r²SCAN+rVV10 gives CsNp2S5 in Immm a ΔEf of -1.6 eV atom⁻¹.
DFT (r2SCAN) gives Li3Mn2PaSe6 in No. 12 an electron effective mass mn* (density of states) of 21 m0, an effective conduction band density of states (300 K) of 2.3e+21 cm^-3, an E(next same-spin CB) − E(lowest CB) of 0.08 eV, a mh* of 0.96 m0, a density of states effective mass of holes of 1.6 m0 and a 300 K effective density of valence-band states NV of 4.9e+19 cm^-3.
DFT (r2SCAN) predicts that SrPtSn4 in Cmcm has a Vzz(Sr) of -2.09 ×10²¹ V/m², a Sr-site field-gradient asymmetry parameter of 0.24, a Sr NQCC (absolute value) of 15.4 MHz and a highest-frequency Sr NQR line of 2.56 MHz.
DFT (r2SCAN) predicts that Ca3Pt2Zn9 in No. 71 has an ε1 at 633 nm of -14 and an ε″(633 nm) of 14.